DFT results

HfMn3Fe3SiGe5 (P2), +1.6% biaxial strain in the (100) plane, other dimensions held by AM05 => DOS within ~0.4 eV of EF 0.716 states/eV per atom, spin polarization P close to the Fermi level -22.87 %, largest local spin magnetic moment μ_spin 1.863 μ_B
NbVN2 (Pmm2) by PBEsol => DOS within ~0.4 eV of EF 0.189 states/eV per atom
HfWTi2O8 (P-4m2), +2% biaxial strain in the (110) plane by PBE (remark: doubtful) => DOS within ~0.4 eV of EF 0.441 states/eV per atom, spin polarization P close to the Fermi level 49.26 %
CdPb3Cu2O6 (P4mm), on the lattice of CdSn3Cu2O6 by rev-vdW-DF2 => DOS within ~0.4 eV of EF 0.241 states/eV per atom, spin polarization P close to the Fermi level -2.67 %
Pt8Bi2Te (P4/mmm), at 1.5 GPa by LDA (VWN) => DOS within ~0.4 eV of EF 0.429 states/eV per atom
W6C5 (C2/m) by LAK => DOS within ~0.4 eV of EF 0.305 states/eV per atom
ordered W0.75Mo0.25Si2 (P2/m) by RPBE => DOS within ~0.4 eV of EF 0.118 states/eV per atom
C14 ZrMn2 (P63/mmc), spins alternating (11-20) planes by PBEsol => DOS within ~0.4 eV of EF 1.396 states/eV per atom, largest local spin magnetic moment μ_spin 0.018 μ_B, energy difference ΔE with respect to the ferromagnetically initialised state 2.59 meV per Mn atom
Sb16Te3 (R-3m), +2% biaxial strain in the (0001) plane by LDA => DOS within ~0.4 eV of EF 0.227 states/eV per atom
CSi5 (P-6m2) by PBEsol => DOS within ~0.4 eV of EF 0.154 states/eV per atom
TaWMo2S8 (P3m1), on the lattice of TaWMo2Se8 by r2SCAN (remark: doubtful) => DOS within ~0.4 eV of EF 0.181 states/eV per atom
Co3NiSi8 (C2/m), -0.5% biaxial strain in the (001) plane by PBEsol => DOS within ~0.4 eV of EF 0.263 states/eV per atom, energy relative to the unstrained structure 0.592 meV per atom, mean biaxial stress (tension positive) -1.466 GPa
FePt2Ni9 (P4/mmm), -2% uniaxial strain along [001] by PBEsol => DOS within ~0.4 eV of EF 1.293 states/eV per atom, spin polarization P close to the Fermi level -54.82 %, largest local spin magnetic moment μ_spin 2.841 μ_B
Nb4C3N (P-6m2) by r2SCAN => DOS within ~0.4 eV of EF 0.615 states/eV per atom, energy relative to the Fmm2 ordering -0.560 meV per atom
TaNbW2O8 (Pm) by LDA => DOS within ~0.4 eV of EF 0.397 states/eV per atom
Ti3Mo3C2O4 (P-3m1) by PBEsol (remark: doubtful: the average over energy may be far from the value at the Fermi level itself, and can even change the other way) => DOS within ~0.4 eV of EF 0.510 states/eV per atom